Simulation summary

With DFT (PBE), we obtain for ordered W$_{0.5}$Mo$_{0.5}$ (space group Cmmm) a lattice constant a of 3.167 Å, a lattice constant b of 4.487 Å, a lattice constant c of 4.486 Å, a density of 14.57 g/cm³, a mean distance to the nearest neighbour of 2.746 Å and a shortest distance from W to its first shell of neighbours of 2.746 Å. With DFT (PBEsol), we obtain for ordered In$_{0.2}$Al$_{0.8}$P$_{0.4}$As$_{0.6}$ (space group R3m) (ε_[0001] = +1%, uniaxial) a lattice constant a of 4.000 Å, a lattice constant c of 49.78 Å, a density of 3.679 g/cm³, a mean distance to the nearest neighbour of 2.442 Å, a shortest distance from P to its first shell of neighbours of 2.384 Å and a longest distance from P to its first shell of neighbours of 2.555 Å.